{"compound": "Mo4GaGeC2", "space_group": "#187", "system": "Si_Ge, 1-in-4 replacement", "method": "r²SCAN+SOC", "DOS near E_F (about ±0.4 eV) [states/eV per atom]": 0.542}
{"compound": "Au6CuIn3", "space_group": "R-3", "system": "Pd substituting for Au (next to 5 Au, 1 Cu and 5 In), 1 in 24", "method": "r²SCAN+SOC", "DOS near E_F (about ±0.4 eV) [states/eV per atom]": 0.307}
{"compound": "PdCoO2 delafossite", "method": "r²SCAN", "DOS near E_F (about ±0.4 eV) [states/eV per atom]": 0.204}
{"compound": "BaSrCa2Pt", "space_group": "#123", "system": "Ca_Ba^×, 30-atom supercell", "method": "rev-vdW-DF2", "DOS near E_F (about ±0.4 eV) [states/eV per atom]": 0.778}
{"compound": "ScFe4Ga", "space_group": "#216", "system": "V_Sc^×, 24-atom supercell", "method": "r²SCAN", "DOS near E_F (about ±0.4 eV) [states/eV per atom]": 0.733, "near-E_F spin polarization [%]": -37.81, "total spin magnetic moment of the cell [Bohr magnetons]": 37.3, "max. atomic spin moment m_s [Bohr magnetons]": 2.627}
{"compound": "Sc4Pd2AuIn", "space_group": "#166", "system": "Ni_Pd, 1-in-8 replacement", "method": "r²SCAN", "DOS near E_F (about ±0.4 eV) [states/eV per atom]": 0.693}
{"compound": "Sr2Au4Ge3As", "space_group": "#21", "system": "Ga_Ge (4-fold site), 1-in-9 replacement", "method": "HISS", "DOS near E_F (about ±0.4 eV) [states/eV per atom]": 0.308}
{"compound": "LaPd4Ga", "space_group": "#65", "system": "Pb_Ga, 1-in-6 replacement", "method": "r²SCAN", "DOS near E_F (about ±0.4 eV) [states/eV per atom]": 0.357}
{"compound": "La2Rh3ZnSi4", "space_group": "P-4m2", "system": "Co substituting for Rh (5-fold site), 1 in 12", "method": "r²SCAN+rVV10", "DOS near E_F (about ±0.4 eV) [states/eV per atom]": 0.575}
{"compound": "ScPd14Zn", "space_group": "P4/mmm", "system": "Au substituting for Pd (site 2 of 5), 7.14% Au", "method": "HSE06", "DOS near E_F (about ±0.4 eV) [states/eV per atom]": 0.666}
{"compound": "Co2Al3", "space_group": "I4/mmm", "method": "PBEsol", "DOS near E_F (about ±0.4 eV) [states/eV per atom]": 0.445, "near-E_F spin polarization [%]": 1.35, "max. atomic spin moment m_s [Bohr magnetons]": 0.571}
{"compound": "full-Heusler Co2FeSi", "system": "Ir_Co, 1-in-16 replacement", "method": "PBEsol", "DOS near E_F (about ±0.4 eV) [states/eV per atom]": 1.060, "near-E_F spin polarization [%]": -66.12, "total spin magnetic moment of the cell [Bohr magnetons]": 41.57, "max. atomic spin moment m_s [Bohr magnetons]": 2.728}